r2SCAN predicts that NbO6TiV (Cm, no. 8) has a total magnetic moment per atom of 0.2 μ_B/atom.
SCAN predicts that Co5FeMnPt (Pmmm, no. 47) (uniaxial strain ∥ [010]: -2%) has a total magnetic moment per atom of 2.0 μ_B/atom.
LDA+U gives manganese(II) chloride (C2/m, no. 12) (shear strain of +2.25% between the [100] and [010] directions) a total magnetic moment per atom of 0.0 μ_B/atom.
PBEsol gives HfCr2N3 (I4/mmm) (on the lattice of HfTi2N3) a total magnetic moment per atom of 0.9 μ_B/atom.
r2SCAN gives CaO6Ru2Zr (R32, no. 155) (10 GPa) a total magnetic moment per atom of 0.2 μ_B/atom.
PBE+U predicts that Mo2NaNiO8 (P2/c, no. 13) has a total magnetic moment per atom of 0.1 μ_B/atom.
r2SCAN gives O4PV (Cmmm, no. 65) ((001) biaxial strain, ε∥ = +2.4%, ε⊥ = 0) a total magnetic moment per atom of 0.0 μ_B/atom.
Experiment gives CoPt (tetragonal, P4/mmm) a saturation moment per atom of 1.18 μB. vdW-DF-C09 gives Bh CoPt a total magnetic moment per atom of 1.1 μ_B/atom.